1. Y$_2$GaSn$_2$As in Amm2: PBE first-shell Y bond distance (max.) 3.399 Å
2. Cu2FeSnS4 in I-42m: LDA average DOS within approximately ±0.2 eV of the Fermi level 0.445 states/eV per atom, spin polarization around the Fermi energy -39.97 %, highest spin magnetic moment among all atomic sites 2.808 Bohr magnetons
3. InH3 in Pm-3m: SevenNet-l3i5 (machine-learned potential) ΔH$_f$ 0.34 eV atom⁻¹
4. Ba$_4$OBr$_6$ in P6$_3$mc, -2.25% uniaxial strain parallel to [0001]: B3LYP theoretical minimum direct band gap 5.953 eV